| compound | symmetry | case | experimental value | method | remark | surface energy [J/m2] |
|---|---|---|---|---|---|---|
| Si2CGe | P3m1 | (11-20) surface, 3.4 Å film | - | GGA-PBEsol | - | 0.52 |
| TaNbAsP | Imm2, #44 | (010) slab, 5.1 Å film | - | GGA-PBE | - | 2.52 |
| SnSiO$_4$ | P$\bar{4}$2$_1$m, #113 | (100) slab, 6.7 Å film | - | rigid-ion Morse (force field) | - | 1.56 |
| Ta$_2$Si | I4/mcm, #140 | (101) slab, 9.8 Å film | - | DFT-LDA | doubtful: it includes the strain energy of another functional's geometry | 3.09 |
| NiTi2 | Fm-3m | (111) surface, 6.8 Å film | - | GGA-PBE | - | 1.45 |
| layered LiTiO2 | R-3m | (11-20) surface, 5.8 Å film | - | DFT-LDA | doubtful: it includes the strain energy of another functional's geometry | 2.13 |
| Bi$_2$Sb$_2$Se$_3$Te$_3$ | Cm, #8 | (010) slab, 6.3 Å film | - | GGA-PBEsol | doubtful: it includes the strain energy of another functional's geometry | 0.56 |
| hexagonal close-packed Ni | - | (0001) slab, 6.0 Å film | Ni (Fm-3m): mean surface energy 1.94 J/m² (at melting point, in vacuum, zero creep) | PET-OMat-S (machine-learned potential) | - | 1.97 |
| Y$_2$Sc$_2$InN$_5$ | C2/m, #12 | (100) slab, 4.8 Å film | - | PET-OMat-S (machine-learned potential) | - | 2.48 |
| InAlN$_2$ | I$\bar{4}$2d, #122 | (110) slab, 4.9 Å film | - | BLYP | doubtful: it includes the strain energy of another functional's geometry | 1.60 |
| ZnTeO$_4$ | Pnma, #62 | (100) slab, 14.6 Å film | - | r2SCAN meta-GGA | doubtful: it includes the strain energy of another functional's geometry | 1.39 |
| IrSbS | Pmn2$_1$, #31 | (100) slab, 9.6 Å film | - | RPBE | doubtful: it includes the strain energy of another functional's geometry | 1.34 |